DFT results

Compound & Space group & Theory & Result \\
\hline
V12PdSi3 & Pmmm, #47 & r2SCAN & electric field gradient Vzz at Pd -2.89 ×10²¹ V/m²; η of the EFG at Pd 0.07; Pd NQCC (absolute value) 46.1 MHz; highest Pd NQR frequency 13.8 MHz \\
EuH2 & P63/mmc & r2SCAN & worst-axis ρ0λ 200 ×10⁻¹⁶ Ω m²; spin polarization P of the electric current 100 % \\
BaCaHgSb2 & Cmc21, #36 & r2SCAN+rVV10 & formation energy relative to the convex hull 0.0 meV/atom; atomization energy per atom 3.16 eV atom⁻¹; calculated density 6.34 g cm⁻³; formation energy E_f calculated with spin–orbit coupling (SOC) -1.020 eV atom⁻¹ \\
KPbBr3 & Cmcm, #63 & HSE06 & theoretical band gap Eg 3.60 eV \\
La4Ni3Ru & Pmm2, #25 & r2SCAN & average volume per atom 22.8 Å^3/atom \\
K2PdRh2O6 & C2/m, #12 & r2SCAN & number of electrons in occupied 3p states per K atom 5.9; occupied K 3p band center relative to the valence band maximum -13.67 eV; number of electrons in occupied 4d states per Pd atom 8.0; occupied Pd 4d band center relative to the valence band maximum -4.26 eV; number of electrons in occupied 4d states per Rh atom 7.3; occupied Rh 4d band center relative to the valence band maximum -2.32 eV \\
La4FeSn8 & Pmm2, #25 & r2SCAN & 44 component of the elastic stiffness tensor in Voigt notation 33.8 GPa; 55 component of the elastic stiffness tensor in Voigt notation 38.4 GPa; 66 component of the elastic stiffness tensor in Voigt notation 47.4 GPa \\
C10H12O4S & P21, #4 & r2SCAN+rVV10 & Bader volume averaged over C sites 10.1 Å3; Bader volume averaged over H sites 6.2 Å3; Bader volume averaged over O sites 16.9 Å3; Bader volume averaged over S sites 6.8 Å3 \\
Ca3Ag2Au & P4/mmm, #123 & r2SCAN & avg. Im ε_inter for λ from 800 to 2500 nm 4.6 \\
RbTlPaBr6 & P-31c, #163 & r2SCAN+rVV10 & number of electrons in occupied 4p states per Rb atom 6.0; occupied Rb 4p band center relative to the valence band maximum -11.24 eV; number of electrons in occupied 6s states per Tl atom 2.0; occupied Tl 6s band center relative to the valence band maximum -5.19 eV; number of electrons in occupied 6p states per Tl atom 0.7; number of electrons in occupied 6d states per Pa atom 2.2 \\
AgWSbO6 & P-31c, #163 & r2SCAN & me* (DOS) 1.1 m₀; effective conduction band density of states (300 K) 2.7e+19 cm^-3; spacing of the two lowest CBs 0.00 eV; effective mass of holes 1.9 m₀; DOS effective mass m*_DOS (holes) 3.9 m₀; NV (300 K) 1.9e+20 cm^-3 \\
ScMnFeSi2 & I-4m2 & r2SCAN & number of electrons in occupied 3p states per Si atom 3.2; occupied Si 3p band center relative to the Fermi level -3.71 eV \\